Within PBE, the (10-10) hafnium indium carbide MAX phase surface (11.5 Å film) is found to have a density of states N(E) averaged over approximately EF ± 0.2 eV of 0.537 states/eV per atom.
Within optB88-vdW, a nanosheet of Pt1 S4 Se2 Sn2 (C2/m) (2 layers) is found to have a computed min. direct gap of 1.217 eV.
Within PBEsol, O8 Ru3 Ti1 (R-3) is found to have a unit cell dimension a of 6.864 Å and a unit-cell edge length c of 8.309 Å.
The (11-20) surface of Sn2PbSeTe2 (P3m1) (8.8 Å film) was studied in RPBE (remark: doubtful: it includes the strain energy of another functional's geometry), where its surface energy σ equals 0.08 J m-2.